gas-phase CH₃OH activation by Ir(acac)(cod) leading to the oxidative addition product IrH(CH₃O)(acac)(cod) (acac: acetylacetonate, cod: 1,5-cyclooctadiene) was studied in ωB97X-D3(BJ), where its entropy of activation at 298 K and 1 bar (singlet pathway, from separated reactants) equals -171.8 J/(mol K) and its ZPE contribution to ΔH‡ relative to the separated reactants on the singlet surface equals -4.7 kJ mol⁻¹.
the gas-phase abstraction Rh(EtCp)(cod) + CH3 → Rh(cyclo[C(CHCH3)CHCHCHCH])(cod) + CH4 (cod: 1,5-cyclooctadiene) was studied in ωB97X-D3(BJ), where its entropy of activation at 298 K and 1 bar (doublet pathway, from separated reactants) equals -141.5 J/(mol K) and its ZPE contribution to ΔH‡ relative to the separated reactants on the doublet surface equals -3.1 kJ mol⁻¹.
Within ωB97X-D3(BJ), the gas-phase ligand exchange W((CH3)3CN)2(N(CH3)2)2 + SiH2Cl2 → W((CH3)3CN)2(N(CH3)2)Cl + SiH2ClN(CH3)2 is found to have an entropy of activation at 298 K and 1 bar (singlet pathway, from separated reactants) of -231.5 J/(mol K) and a ZPE contribution to ΔH‡ relative to the separated reactants on the singlet surface of 11.4 kJ mol⁻¹.
Within ωB97X-D3(BJ), the gas-phase proton-transfer ligand exchange between SiH₂(CH₃)(N(CH₃)₂) and H₂ forming SiH₃N(CH₃)₂ + CH₄ is found to have an entropy of activation at 298 K and 1 bar (singlet pathway, from separated reactants) of -123.5 J/(mol K) and a ZPE contribution to ΔH‡ relative to the separated reactants on the singlet surface of 15.0 kJ mol⁻¹.
Within ωB97X-D3(BJ), the gas-phase abstraction Al(CH3CH(CH3)O)(CH3)2 + Cl → Al(CH3CH(CH3)O)(CH2)(CH3) + HCl is found to have an entropy of activation at 298 K and 1 bar (doublet pathway, from separated reactants) of -135.0 J/(mol K) and a ZPE contribution to ΔH‡ relative to the separated reactants on the doublet surface of -13.6 kJ mol⁻¹.
Within ωB97X-D3(BJ), the gas-phase reaction of the precursor Ir(hfac)(CO)₂ with the co-reactant SiH₄, giving IrH(SiH₃)(hfac)(CO)₂ by oxidative addition (hfac: hexafluoroacetylacetonate) is found to have an entropy of activation at 298 K and 1 bar (singlet pathway, from separated reactants) of -138.5 J/(mol K) and a ZPE contribution to ΔH‡ relative to the separated reactants on the singlet surface of 3.6 kJ mol⁻¹.
Within ωB97X-D3(BJ), the gas-phase protolysis Mo(N(CH3)2)4 + (CH3)2NNH2 → Mo(CH3N(CH3)NH)(N(CH3)2)3 + HN(CH3)2 is found to have an entropy of activation at 298 K and 1 bar (singlet pathway, from separated reactants) of -198.5 J/(mol K) and a ZPE contribution to ΔH‡ relative to the separated reactants on the singlet surface of -2.3 kJ mol⁻¹.
Within ωB97X-D3(BJ), the bimolecular gas-phase exchange TiF₄ + GeH₄ → TiHF₃ + GeH₃F is found to have an entropy of activation at 298 K and 1 bar (singlet pathway, from separated reactants) of -120.3 J/(mol K) and a ZPE contribution to ΔH‡ relative to the separated reactants on the singlet surface of 4.7 kJ mol⁻¹.
the homogeneous gas reaction in which Ir(CH₂CHCH₂)(CO)₃ oxidatively adds CH₄ to afford IrH(CH₂CHCH₂)(CH₃)(CO)₃ was studied in ωB97X-D3(BJ), where its entropy of activation at 298 K and 1 bar (singlet pathway, from separated reactants) equals -121.6 J/(mol K) and its ZPE contribution to ΔH‡ relative to the separated reactants on the singlet surface equals -3.4 kJ mol⁻¹.
the gas-phase abstraction Si(OCH3)4 + NH2 → Si(OCH2)(OCH3)3 + NH3 was studied in ωB97X-D3(BJ), where its entropy of activation at 298 K and 1 bar (doublet pathway, from separated reactants) equals -143.4 J/(mol K) and its ZPE contribution to ΔH‡ relative to the separated reactants on the doublet surface equals -0.6 kJ mol⁻¹.
Within ωB97X-D3(BJ), the gas-phase protolysis Mo(CH2CHCH2)Cp(CO)2 + HBr → MoCpBr(CO)2 + CH3CHCH2 is found to have an entropy of activation at 298 K and 1 bar (singlet pathway, from separated reactants) of -146.6 J/(mol K) and a ZPE contribution to ΔH‡ relative to the separated reactants on the singlet surface of 0.6 kJ mol⁻¹.
Within ωB97X-D3(BJ), the bimolecular gas-phase exchange NbH₃F₂ + SiH₄ → NbH₄F + SiH₃F is found to have an entropy of activation at 298 K and 1 bar (singlet pathway, from separated reactants) of -150.3 J/(mol K) and a ZPE contribution to ΔH‡ relative to the separated reactants on the singlet surface of 12.2 kJ mol⁻¹.
the gas-phase abstraction channel Ni(dmap)2 + CH₃ → Ni(CH₃N(CH₃)CH₂CH(CH₂)O)(dmap) + CH₄ (dmap: 1-dimethylamino-2-propoxide) was studied in ωB97X-D3(BJ), where its entropy of activation at 298 K and 1 bar (doublet pathway, from separated reactants) equals -129.7 J/(mol K) and its ZPE contribution to ΔH‡ relative to the separated reactants on the doublet surface equals -3.9 kJ mol⁻¹.
Within ωB97X-D3(BJ), the protolytic ligand exchange Al(CH₃CH(CH₃)O)(CH₃)₂ + CH₃SH → Al(CH₃S)(CH₃)₂ + CH₃CH(CH₃)OH in the gas phase is found to have an entropy of activation at 298 K and 1 bar (singlet pathway, from separated reactants) of -187.6 J/(mol K) and a ZPE contribution to ΔH‡ relative to the separated reactants on the singlet surface of -0.7 kJ mol⁻¹.
Zn(CH₃)₂ + NH₂ → Zn(CH₂)(CH₃) + NH₃ (abstraction, gas phase) was studied in ωB97X-D3(BJ), where its entropy of activation at 298 K and 1 bar (doublet pathway, from separated reactants) equals -124.3 J/(mol K) and its ZPE contribution to ΔH‡ relative to the separated reactants on the doublet surface equals -1.2 kJ mol⁻¹.
the homogeneous gas reaction in which MoI₄ oxidatively adds CH₃OH to afford MoH(CH₃O)I₄ was studied in ωB97X-D3(BJ) (remark: spin-contaminated), where its entropy of activation at 298 K and 1 bar (singlet pathway, from separated reactants) equals -155.0 J/(mol K) and its ZPE contribution to ΔH‡ relative to the separated reactants on the singlet surface equals -12.7 kJ mol⁻¹.
the gas-phase protolysis Al(CH₃CH(CH₃)O)(CH₃)₂ + N₂H₄ → Al(CH₃CH(CH₃)O)(NH₂NH)(CH₃) + CH₄ was studied in ωB97X-D3(BJ), where its entropy of activation at 298 K and 1 bar (singlet pathway, from separated reactants) equals -185.2 J/(mol K) and its ZPE contribution to ΔH‡ relative to the separated reactants on the singlet surface equals -4.5 kJ mol⁻¹.